Formula  Symmetry  System  Theory  Remark  Result
boron nitride  #194  cleavage fracture on (10-10) planes, hexagonal layer structure, separated at a 1.44 Å interplanar gap, each half ending in B and N atoms  r2SCAN+rVV10  not checked against measurements; the clean faces are a reconstruction, which may need heat to form; may depend on the slab's thickness; the slab may have begun to change phase, so it may depend on the thickness  relaxed work of separation (both faces together, in the 1×1 cell) 4.13 J/m²
zinc-blende GaP  F-43m  Hg on Ga's site, charge 0, spin 1/2, about Cs symmetry, nucleus: P with 3 Ga at 2.33 to 2.34 Å and 1 Hg at 2.54 Å, with the most spin  DD-PBE0 on HSE06 geometries  probably depends on the cell's size; sensitive to the k-mesh; the isotropic part lacks core polarization  isotropic ³¹P hyperfine coupling a 47.4 MHz; axial ³¹P hyperfine coupling b (A∥ = a + 2b) 61.4 MHz
a-GaZnO (Ga:Zn = 5:1)  -  Ga atom (neighbours O at 1.88, 1.95, 2.03 and 2.11 Å; H at 1.55 Å; nearest metal Ga at 3.03 Å; 1.55 Å from the defect) at interstitial H (charge -1; as H on metal; nearest metals Ga at 1.6 Å, Ga at 2.7 Å, Ga at 3.2 Å, Ga at 3.2 Å and Zn at 3.4 Å)  DFT-r2SCAN  such values missed their lab check; a learned potential made the glass; usually not the lowest form at this charge; includes a lasting rearrangement of the glass  quadrupole coupling C_Q of ⁷¹Ga -21.9 MHz; field-gradient asymmetry η 0.70
ordered Hf0.5Zr0.5O2  #7  Ta–F defect pair (Ta_Hf–F_O), polar orthorhombic phase, Hf and Zr in alternate (001) planes, charge -1, spin 1/2, on the O site with 2 Hf and 2 Zr at a mean 2.19 Å, about C1 symmetry, nucleus: O with 1 Hf at 2.09 Å, 1 Ta at 2.09 Å and 1 Zr at 2.13 Å, 2.09 Å from the atom with the most spin  PBEsol on HSE06 geometries  this charge is never the stable one  isotropic ¹⁷O hyperfine coupling a -8.49 MHz; axial ¹⁷O hyperfine coupling b (A∥ = a + 2b) -5.56 MHz; quadrupole coupling eQVzz/h of ¹⁷O 2.25 MHz; net spin on the atom (in its Voronoi cell) 0.066 electrons